Computed values

Within DFT-r2SCAN, Hf2ZrVN4 in Pmmm, #47 (under 9 GPa) is found to have a d_max from V to its first coordination shell of 2.220 Å and a relative volume change of -3.177 %.
Within DFT-HSE06, SbB4P5 in R3m, #160 (remark: doubtful: it includes the strain energy of another functional's geometry) is found to have a heat of formation of -0.23 eV atom⁻¹.
PbBeZn2S4 in P3m1, #156 (at the lattice parameters of PbBeZn2Se4) was studied in GLLB-SC, where its me* equals 1.30 m_0.
Within DFT-r2SCAN, BaAg2P2 in I4/mmm, #139 is found to have a near-Fermi-level density of states (DOS, window half-width ≈ 0.2 eV) of 0.200 states/eV per atom.
Sr3Hf2S7 in I4/mmm, #139 was studied in PET-OMat-S (machine-learned potential), where its V/N equals 25.3 Å^3/atom.
Within DFT-PBEsol, Nb5Se4 in I4/m, #87 (uniaxial strain ∥ [100]: +1.5%, transverse dimensions constant) is found to have a near-Fermi-level density of states (DOS, window half-width ≈ 0.2 eV) of 0.534 states/eV per atom, an energy relative to the unstrained structure of 2.291 meV/atom and an applied uniaxial stress (σ > 0 for tension) of 2.710 GPa.
Within DFT-r2SCAN, C40 NbSi2 in P6222, #180 is found to have a near-Fermi-level density of states (DOS, window half-width ≈ 0.2 eV) of 0.351 states/eV per atom.
Within DFT-HSE06, TcPt3O6 in Cmmm, #65 is found to have a calculated VBM–CBM gap of 0.00 eV.